formula, functional, remark, result
Pm-3m PrB6(111) on I41/amd YPO4(110), r2SCAN+rVV10, this method failed a lab check: work of separation, interfacial work of separation 0.985 J/m²
R-3c IrF3(10-11) on P42/mnm SnO2(100), r2SCAN+rVV10, -, interfacial work of separation 0.631 J/m²; closest atomic contact across the interface 1.89 Å; interface dipole Δ 0.541 eV
cubic NiAl(110) deposited on tetragonal Ba₂OTe(001), r2SCAN+rVV10, this method failed a lab check: work of separation, interfacial work of separation 0.530 J/m²
trigonal Hf₂N₂S(011̄1) deposited on tetragonal CuInSe₂(101), r2SCAN+rVV10, -, interfacial work of separation 0.578 J/m²; closest atomic contact across the interface 1.92 Å; interface dipole Δ -0.259 eV
trigonal Co₂AlSi₂(0001) deposited on hexagonal InGaO₃(0001), r2SCAN+rVV10, this method failed a lab check: work of separation, interfacial work of separation 1.78 J/m²
rhombohedral KPrO₂(101̄4) deposited on cubic SrTiO₃(110), r2SCAN+rVV10, -, interfacial work of separation 0.587 J/m²; closest atomic contact across the interface 2.42 Å; interface dipole Δ -0.888 eV
rutile RuO₂(110) deposited on hexagonal C(0001), r2SCAN+rVV10, -, interfacial work of separation 0.392 J/m²; closest atomic contact across the interface 2.70 Å; contact potential difference V_CPD 1.21 eV
interface between Mg(0001) and NbC(001), r2SCAN+rVV10, -, interfacial work of separation 1.63 J/m²; work of adhesion (capped at twice the metal surface energy) 1.33 J/m²; Young–Dupré contact angle 0 deg; interfacial separation 2.28 Å
orthorhombic La₄O₄Se₃(100) deposited on cubic CaSe(100), r2SCAN+rVV10, -, interfacial work of separation 0.717 J/m²; closest atomic contact across the interface 2.38 Å; interface dipole Δ -0.463 eV
C2/m Nb2Se(100) on Pnma LaInO3(100), r2SCAN+rVV10, this method failed a lab check: work of separation, interfacial work of separation 1.54 J/m²
I-42d MgGeAs2(110) on Fm-3m Tl2PtCl6(100), r2SCAN+rVV10, -, interfacial work of separation 0.239 J/m²; closest atomic contact across the interface 2.44 Å; interface dipole Δ 0.422 eV
hexagonal Hf(101̄0) deposited on cubic RhSi(100), r2SCAN+rVV10, -, interfacial work of separation 3.90 J/m²; closest atomic contact across the interface 2.59 Å; contact potential difference V_CPD -0.644 eV
zinc-blende ZnTe(110) deposited on wurtzite-derived Mg₂PN₃(100), r2SCAN+rVV10, -, interfacial work of separation 0.424 J/m²; closest atomic contact across the interface 1.93 Å; interface dipole Δ 0.951 eV
P21/c Pb2O3(100) on P4mm BaTiO3(110), r2SCAN+rVV10, -, interfacial work of separation 0.883 J/m²; closest atomic contact across the interface 2.56 Å; interface dipole Δ 0.393 eV
I-42m Cu2CdSiTe4(001) on Cmcm SnSe(010), r2SCAN+rVV10, -, interfacial work of separation 0.500 J/m²; closest atomic contact across the interface 2.61 Å; interface dipole Δ 0.245 eV
D022 NbGa₃(112) deposited on cubic MgPd(110), r2SCAN+rVV10, -, interfacial work of separation 2.55 J/m²; closest atomic contact across the interface 2.56 Å; contact potential difference V_CPD 0.133 eV
Pnma NiGe(011) on Cmcm SrSn(010), r2SCAN+rVV10, -, interfacial work of separation 1.60 J/m²; closest atomic contact across the interface 2.84 Å; contact potential difference V_CPD 2.69 eV
β-Ba₂TiO₄(010) deposited on cuprite Cu₂O(111), r2SCAN+rVV10, -, interfacial work of separation 1.19 J/m²; closest atomic contact across the interface 1.82 Å; interface dipole Δ -2.27 eV
orthorhombic BeSiN₂(100) deposited on monoclinic Ga₂O₃(100), r2SCAN+rVV10, -, interfacial work of separation 1.63 J/m²; closest atomic contact across the interface 1.70 Å; interface dipole Δ 0.681 eV
cubic CdTe(110) deposited on orthorhombic Bi₂S₃(100), r2SCAN+rVV10, -, interfacial work of separation 0.215 J/m²; closest atomic contact across the interface 2.71 Å; interface dipole Δ 0.0947 eV
"bcc Ta(111) deposited on cubic ZnSe(111)A, coincidence cell 2", r2SCAN+rVV10, this method failed a lab check: work of separation, interfacial work of separation 2.82 J/m²
"hexagonal Cr₂AlC(0001) deposited on tetragonal Zr₂Si(001), coincidence cell 2", r2SCAN+rVV10, -, interfacial work of separation 4.44 J/m²; closest atomic contact across the interface 2.26 Å; contact potential difference V_CPD -0.0227 eV
β-SiB₃(110) deposited on cubic GaAs(110), r2SCAN+rVV10, -, interfacial work of separation 1.81 J/m²; closest atomic contact across the interface 2.03 Å; interface dipole Δ -0.519 eV
hexagonal Ti₅Si₃(0001) deposited on cubic HfO₂(111), r2SCAN+rVV10, this method failed a lab check: work of separation, interfacial work of separation 1.74 J/m²
cubic BP(110) deposited on X₁-La₂SiO₅(010), r2SCAN+rVV10, -, interfacial work of separation 0.687 J/m²; closest atomic contact across the interface 1.41 Å; interface dipole Δ 1.49 eV
tetragonal BaTiO₃(110) deposited on monoclinic PrCuS₂(110), r2SCAN+rVV10, -, interfacial work of separation 1.02 J/m²; closest atomic contact across the interface 2.07 Å; interface dipole Δ -0.899 eV
cubic TiC(100) deposited on tetragonal AlInP₂(100) [zincblende (110)], r2SCAN+rVV10, this method failed a lab check: work of separation, interfacial work of separation 1.27 J/m²
bcc Ta(111) deposited on hexagonal Nb₂AlC(0001), r2SCAN+rVV10, -, interfacial work of separation 4.43 J/m²; closest atomic contact across the interface 2.58 Å; contact potential difference V_CPD -0.912 eV
cubic NdSe(100) deposited on bcc W(100), r2SCAN+rVV10, -, interfacial work of separation 2.18 J/m²; closest atomic contact across the interface 2.61 Å; contact potential difference V_CPD -1.91 eV
cubic ScF₃(110) deposited on hexagonal K₃As(101̄0), r2SCAN+rVV10, -, interfacial work of separation 0.758 J/m²; closest atomic contact across the interface 2.45 Å; interface dipole Δ 3.19 eV
hexagonal TaSi₂(101̄0) deposited on monoclinic Bi₂In₄S₉(001), r2SCAN+rVV10, this method failed a lab check: work of separation, interfacial work of separation 1.81 J/m²
"orthorhombic LaFeO₃(001) deposited on cubic Si(110), coincidence cell 2", r2SCAN+rVV10, -, interfacial work of separation 1.92 J/m²; closest atomic contact across the interface 1.71 Å; interface dipole Δ -1.39 eV